SrUMoO6 in C2/c / HSE06 / calculated electronic band gap: 1.81 eV
Mn₂ScS₄ in P4₁, No. 76 / r²SCAN / calculated electronic band gap: 0.56 eV
Rb₂SnO₂ in P2₁2₁2₁, No. 19 / HSE06 / calculated electronic band gap: 3.02 eV
MgAu2F12 in P-4m2 / HSE06 / calculated electronic band gap: 3.53 eV